| compound | case | theory | remark | adsorption energy (negative if bound) [eV] |
|---|---|---|---|---|
| CH2 adsorbed on amorphous HfO2 with 6.7 OH per nm² | coverage 0.84 per nm², intact | rev-vdW-DF2//r²SCAN+rVV10 | not checked against measurements; one small patch, and a learned potential made the glass; at best metastable, as a reacted form is lower in r2SCAN+rVV10; a bond of the surface opens | -2.58 |
| H2 adspecies on the Al termination of RuAl(100) | - | RPBE//rev-vdW-DF2 | the same calculation in rev-vdW-DF2 missed its lab check | 0.01 |